DFT results

At the RPBE level, Ta migration along the Σ9 (221)[1-10] symmetrical tilt grain boundary in fcc Cu (remark: the same calculation in r2SCAN missed its lab check) shows an energy of substitutional Ta relative to the lowest-energy Ta configuration there of 0.00 eV, an energy of the Ta–vacancy complex on Cu sites above the most stable Ta configuration there of 0.15 eV and a ΔE of the Ta interstitial or interstitialcy vs. the most stable Ta configuration there of 0.73 eV.